| Crystal | Symmetry | Theory | Result |
|---|---|---|---|
| C₁₂H₂₄Br₂FeN₂₄O₆ | P1̄ | r2SCAN+rVV10 | number of electrons in occupied 2p states per N atom 2.8; centroid of the occupied N 2p PDOS (E_VBM = 0) -5.93 eV; number of electrons in occupied 1s states per H atom 0.5; centroid of the occupied H 1s PDOS (E_VBM = 0) -8.43 eV; number of electrons in occupied 4p states per Br atom 5.7; centroid of the occupied Br 4p PDOS (E_VBM = 0) -1.80 eV |
| Hf₅Ge₃P | P6₃/mcm | r²SCAN | number of electrons in occupied 5d states per Hf atom 3.2; occupied Hf 5d band center relative to the Fermi level -2.57 eV; number of electrons in occupied 4s states per Ge atom 1.3; occupied Ge 4s band center relative to the Fermi level -9.19 eV; number of electrons in occupied 4p states per Ge atom 3.0; occupied Ge 4p band center relative to the Fermi level -3.16 eV |
| OsCl₄ (osmium tetrachloride) | Cmmm | r2SCAN+rVV10 | number of electrons in occupied 5d states per Os atom 6.1; centroid of the occupied Os 5d PDOS (E_VBM = 0) -2.96 eV; number of electrons in occupied 3p states per Cl atom 5.3; centroid of the occupied Cl 3p PDOS (E_VBM = 0) -3.17 eV |
| In₅La₄Ge₂ | P2/m | r²SCAN | number of electrons in occupied 5d states per La atom 2.1; occupied La 5d band center relative to the Fermi level -1.70 eV; number of electrons in occupied 4f states per La atom 0.1; occupied La 4f band center relative to the Fermi level -1.37 eV; number of electrons in occupied 5s states per In atom 1.1; occupied In 5s band center relative to the Fermi level -5.26 eV |
| NiSiF6 | R-3 | r2SCAN+U | number of electrons in occupied 3d states per Ni atom 8.1; centroid of the occupied Ni 3d PDOS (E_VBM = 0) -1.48 eV; number of electrons in occupied 3p states per Si atom 0.6; centroid of the occupied Si 3p PDOS (E_VBM = 0) -5.40 eV; number of electrons in occupied 2p states per F atom 5.7; centroid of the occupied F 2p PDOS (E_VBM = 0) -3.13 eV |
| La2AgAuGe2 | P-6m2 | r²SCAN | number of electrons in occupied 5d states per Au atom 9.5; occupied Au 5d band center relative to the Fermi level -5.38 eV; number of electrons in occupied 4s states per Ge atom 1.4; occupied Ge 4s band center relative to the Fermi level -8.69 eV; number of electrons in occupied 4p states per Ge atom 3.3; occupied Ge 4p band center relative to the Fermi level -2.36 eV |
| Sn₂V | P6₂22 | r²SCAN | number of electrons in occupied 3d states per V atom 4.0; occupied V 3d band center relative to the Fermi level -1.51 eV; number of electrons in occupied 5s states per Sn atom 1.5; occupied Sn 5s band center relative to the Fermi level -7.54 eV; number of electrons in occupied 5p states per Sn atom 2.7; occupied Sn 5p band center relative to the Fermi level -3.86 eV |
| Ag₅Sc₄Y | P4/mmm | r²SCAN | number of electrons in occupied 4d states per Y atom 2.2; occupied Y 4d band center relative to the Fermi level -1.90 eV; number of electrons in occupied 3d states per Sc atom 1.8; occupied Sc 3d band center relative to the Fermi level -1.75 eV; number of electrons in occupied 4d states per Ag atom 9.7; occupied Ag 4d band center relative to the Fermi level -5.34 eV |
| Cu₂CaF₁₁ | I4/mcm | r²SCAN | number of electrons in occupied 3d states per Cu atom 8.6; centroid of the occupied Cu 3d PDOS (E_VBM = 0) -3.40 eV; number of electrons in occupied 2p states per F atom 5.5; centroid of the occupied F 2p PDOS (E_VBM = 0) -1.74 eV |
| SrNi4Sb12 | Im-3 | r²SCAN | number of electrons in occupied 3d states per Ni atom 8.9; occupied Ni 3d band center relative to the Fermi level -2.46 eV; number of electrons in occupied 5s states per Sb atom 1.8; occupied Sb 5s band center relative to the Fermi level -9.60 eV; number of electrons in occupied 5p states per Sb atom 3.4; occupied Sb 5p band center relative to the Fermi level -3.56 eV |
| TaAl₃LaSr₃O₁₂ | Amm2 | r²SCAN | number of electrons in occupied 5d states per La atom 1.1; occupied La 5d band center relative to the Fermi level -2.60 eV; number of electrons in occupied 4f states per La atom 0.2; occupied La 4f band center relative to the Fermi level -1.62 eV; number of electrons in occupied 3p states per Al atom 0.7; occupied Al 3p band center relative to the Fermi level -3.73 eV |
| TbAg(C₂O₄)(SO₄)·H₂O | C2/m | r2SCAN+rVV10 | number of electrons in occupied 2p states per C atom 1.9; centroid of the occupied C 2p PDOS (E_VBM = 0) -7.21 eV; number of electrons in occupied 3p states per S atom 1.2; centroid of the occupied S 3p PDOS (E_VBM = 0) -6.90 eV; number of electrons in occupied 2p states per O atom 4.8; centroid of the occupied O 2p PDOS (E_VBM = 0) -3.98 eV |
| In₃NiY₃Si₂ | P6̄2m | r²SCAN | number of electrons in occupied 5p states per In atom 2.2; occupied In 5p band center relative to the Fermi level -3.58 eV; number of electrons in occupied 3p states per Si atom 3.0; occupied Si 3p band center relative to the Fermi level -3.03 eV |
| Hg₂NaF₅ | Cmcm | r²SCAN | number of electrons in occupied 5d states per Hg atom 9.9; centroid of the occupied Hg 5d PDOS (E_VBM = 0) -3.88 eV; number of electrons in occupied 2p states per F atom 5.7; centroid of the occupied F 2p PDOS (E_VBM = 0) -2.42 eV |
| C₁₂H₁₂F₃NO₃S | P1 | r2SCAN+rVV10 | number of electrons in occupied 2p states per C atom 2.7; centroid of the occupied C 2p PDOS (E_VBM = 0) -4.52 eV; number of electrons in occupied 1s states per H atom 0.7; centroid of the occupied H 1s PDOS (E_VBM = 0) -4.85 eV; number of electrons in occupied 2p states per O atom 4.7; centroid of the occupied O 2p PDOS (E_VBM = 0) -3.05 eV |
| TiHfMn₂O₆ | R3 | r2SCAN+U | number of electrons in occupied 3d states per Mn atom 5.2; centroid of the occupied Mn 3d PDOS (E_VBM = 0) -2.28 eV; number of electrons in occupied 5d states per Hf atom 1.8; centroid of the occupied Hf 5d PDOS (E_VBM = 0) -4.49 eV; number of electrons in occupied 3d states per Ti atom 1.9; centroid of the occupied Ti 3d PDOS (E_VBM = 0) -4.28 eV |
| GaPd₁₂Y₃ | P4/mmm | r²SCAN | number of electrons in occupied 4d states per Y atom 2.0; occupied Y 4d band center relative to the Fermi level -2.76 eV; number of electrons in occupied 4d states per Pd atom 9.3; occupied Pd 4d band center relative to the Fermi level -2.59 eV; number of electrons in occupied 4s states per Ga atom 1.3; occupied Ga 4s band center relative to the Fermi level -6.18 eV |
| U₂LiCs₃S₆ | C2/m | r2SCAN+rVV10 | number of electrons in occupied 5p states per Cs atom 5.9; occupied Cs 5p band center relative to the Fermi level -9.74 eV; number of electrons in occupied 6d states per U atom 2.4; number of electrons in occupied 5f states per U atom 2.9; occupied U 5f band center relative to the Fermi level -1.18 eV; number of electrons in occupied 3p states per S atom 4.7 |
| SnSr₂Ge₂ | P4/mbm | r²SCAN | number of electrons in occupied 4p states per Ge atom 3.3; occupied Ge 4p band center relative to the Fermi level -1.98 eV |
| KRb₂AsF₆ | Fm3̄m | r²SCAN | number of electrons in occupied 4p states per As atom 1.2; centroid of the occupied As 4p PDOS (E_VBM = 0) -5.55 eV; number of electrons in occupied 2p states per F atom 5.7; centroid of the occupied F 2p PDOS (E_VBM = 0) -3.73 eV |
| Nb₃SrSe₆ | P6₃/mcm | r2SCAN+rVV10 | number of electrons in occupied 4d states per Nb atom 4.2; occupied Nb 4d band center relative to the Fermi level -2.56 eV; number of electrons in occupied 4p states per Se atom 4.5; occupied Se 4p band center relative to the Fermi level -3.29 eV |
| Ra₂AlCmO₅ | P2₁/m | r²SCAN | number of electrons in occupied 3p states per Al atom 0.8; centroid of the occupied Al 3p PDOS (E_VBM = 0) -3.68 eV; Cm 6d orbital occupancy per atom 1.4; mean energy of filled Cm 6d states referenced to the top of the valence band -3.30 eV; Cm 5f orbital occupancy per atom 7.2; mean energy of filled Cm 5f states referenced to the top of the valence band -0.90 eV |
| OsTl₃Na₂O₆ | C2/m | r²SCAN | number of electrons in occupied 2p states per O atom 4.9; occupied O 2p band center relative to the Fermi level -3.67 eV |
| Rh₂BaGe₄S₆ | Pbca | r²SCAN | number of electrons in occupied 4p states per Ge atom 2.2; number of electrons in occupied 3p states per S atom 4.6; centroid of the occupied S 3p PDOS (E_VBM = 0) -2.84 eV |